compound & system & theory & remark & log10(k_f/s⁻¹) at 200 °C & log10(k_f/s⁻¹) at 300 °C & log10(k_f/s⁻¹) at 400 °C & log10(s_r) at 300 °C, with s_r the reactive sticking coefficient without blocking by the layer \\
\hline
Al(CH3)3(ads) → Al(CH3)2(ads) + CH3(ads) on Al3Ti(110) (Al termination, I precoverage 6.4 nm⁻²) & surface cell area 1.4 nm² & harmonic transition-state theory on r²SCAN+rVV10//rev-vdW-DF2 & the same calculation in rev-vdW-DF2 missed its lab check on clean surfaces' barriers; the layer has a lower arrangement that the search missed; the layer rearranges into a higher form than its reference, and a lower one may exist & -1.0 & 1.1 & 2.5 & -11.1 \\